We ran r2SCAN+U on ZnCo2HfO6 [C2] and found that its volume is 10.6 Å³/atom.
We ran HSE06+D3 on Cu$_{2}$NiWS$_{5}$ [Ibam, #72] and found that its volume is 19.9 Å³/atom.
When Ga$_{2}$CrO$_{5}$ [P2/m, #10] is calculated with r2SCAN+U+rVV10 (remark: the magnetic order is undecided), the magnetic moment is 0.25 μB/atom.
We ran r2SCAN meta-GGA on Co$_{2}$GeS$_{4}$ [Pmn2$_{1}$, #31] and found that its magnetic moment is 0.00 μB/atom.